| compound | symmetry | system | method | remark | result |
|---|---|---|---|---|---|
| cubic ordered Mg0.125Zn0.875Se | F-43m, No. 216 | silicon atom occupying a zinc lattice site (Si_Zn), ordered alloy, 24g site, CN = 4 (Se), mean bond 2.46 Å | r2SCAN meta-GGA | this charge state isn't settled | Bader charge of the Si atom (defect charge +2) 2.16 e; Bader charge of the Si atom (defect charge 0) 0.83 e |
| MeCpH adsorbed on Rh(100) | - | MeCpH: 1-methylcyclopentadiene | r2SCAN+rVV10//rev-vdW-DF2 | the same calculation in rev-vdW-DF2 missed its lab check | adsorption energy (negative if bound) -3.09 eV; formation energy (against CH4(g) and H2(g)) 4.22 eV |
| Zn2SnO4 (P4122) with Ti on 12.5% of the Zn sites (3.1×10²¹ cm⁻³) | - | periodic array of neutral dopants, site beside 6 O, at the undoped r2SCAN lattice, no spin-orbit coupling | LAK on r2SCAN geometries | not checked against measurements; the band is ill-defined, so it's taken as rigid; the Fermi level is uncertain; dopant states pin the Fermi level, so the carrier count is an estimate | Fermi level above the conduction band edge 1.761 eV |
| gas-phase abstraction TaH3Cp2 + Cl → TaH2Cp2 + HCl | - | - | PBE0-D3(BJ)//ωB97X-D3(BJ) | the same calculation in ωB97M-V missed its lab check on transition metals' reaction enthalpies; strong spin-orbit coupling is left out | reaction enthalpy at 298 K -167.5 kJ/mol |
| a free-standing (100) film of 6 cation layers cut from polar orthorhombic (Pca21) Hf0.5Zr0.5O2 | - | polar axis c, Hf and Zr in alternate planes, 1×2 cell, bare, doped with 2 In for Hf and 1 O vacancy per 51 Å² cell, dopants in the middle layers | PBEsol on r2SCAN+rVV10 geometries | not checked against measurements; the doped film is only metastable; includes a rearrangement of a face; its sign can depend on which middle layer the dopants took | change on doping in the vacuum-level step (face with the higher vacuum level before doping minus face with the lower vacuum level before doping) -0.33 eV |
| hydroxylated α-cristobalite SiO2(101) (single silanols, 4.9 OH/nm²) | - | Ta atom (in a molecule with no bond to the surface; bonded to 5 N) of intact adsorbed Ta(NMe2)5, at a coverage of 0.61/nm² | r2SCAN ΔSCF on r2SCAN+rVV10 geometries | not checked against measurements; at best metastable, as a reacted form is lower; less sure for a transition metal in a compound | core-level Ta 4f7/2 binding-energy shift (relative to Ta bonded to 5 N in gaseous Ta(NMe2)5) 0.05 eV; initial-state part of the Ta 4f7/2 shift (relative to Ta bonded to 5 N in gaseous Ta(NMe2)5) 0.58 eV; final-state (screening) part of the Ta 4f7/2 shift (relative to Ta bonded to 5 N in gaseous Ta(NMe2)5) -0.53 eV |
| I elimination, SiI3N(C(CH3)(NCH3))(CH3)* → SiI2N(C(CH3)(NCH3))(CH3)* + I*, on Ni/Si-terminated NiSi(010) (b < a < c axis convention) | - | - | optB88-vdW//rev-vdW-DF2 | the same calculation in rev-vdW-DF2 missed its lab check; a lower, chelated state may have been missed | activation barrier from the adsorbed reactant 0.22 eV |
| the gas-phase dissociative electron attachment e⁻ + Hf(vinyl)4 → Hf(vinyl)3 + C2H3⁻ | - | - | CCSD(T)//ωB97X-D3(BJ) | not checked against measurements | thermochemical threshold energy at 0 K 3.04 eV |
| Sc-for-S substitution in a freestanding 2H-phase WS2 monolayer | - | - | HSE06 hybrid DFT | such sites, shapes and spins missed their lab check | distance from the Sc atom to its nearest neighbour, W (charge +1) 2.64 Å; Bader charge of the Sc atom (charge +1) 1.54 e; net spin moment (charge 0) 1 μB; distance from the Sc atom to its nearest neighbour, W (charge 0) 2.74 Å; Bader charge of the Sc atom (charge 0) 1.46 e; net spin moment (charge -1) 0.0 μB |
| the gas-phase abstraction YCl3 + SiCl3 → YCl2 + SiCl4 | - | - | transition-state theory with Eckart tunneling on PW6B95-D3(BJ)//ωB97X-D3(BJ) | not checked against measurements; in ωB97M-V at 300 °C it's limited by the products' separation, so only an upper bound; overstated, as the saddle lies below the reactants | log10 of the rate constant in cm³ molecule⁻¹ s⁻¹ (100 °C, high-pressure limit) -18.8; log10 of the rate constant in cm³ molecule⁻¹ s⁻¹ (200 °C, high-pressure limit) -17.0; log10 of the rate constant in cm³ molecule⁻¹ s⁻¹ (300 °C, high-pressure limit) -15.7; log10 of the rate constant in cm³ molecule⁻¹ s⁻¹ (400 °C, high-pressure limit) -14.9 |
| an O vacancy near the interface of amorphous Al2O3 on monolayer WSe2 | - | 1.7 Å into the amorphous Al2O3 from interface 1, at a site bonded to 3 Al, Fermi level at the VBM of monolayer WSe2, against O2 molecules | HSE06+D3(BJ) | one site in one model; not converged with the cell's size; a lower structure may be missing; not checked against measurements | formation energy (charge +2) 5.13 eV |
| Re + Ir system (two neutral atoms in free space) | - | state: lowest found, energy reference: free atoms | scalar-relativistic r2SCAN | not checked against measurements | interaction energy (0.45 Å apart) 7595.9 eV; interaction energy (0.5 Å apart) 5333.9 eV; interaction energy (0.6 Å apart) 2696.1 eV; interaction energy (0.7 Å apart) 1472.9 eV; interaction energy (0.8 Å apart) 839.6 eV; interaction energy (0.9 Å apart) 491.1 eV |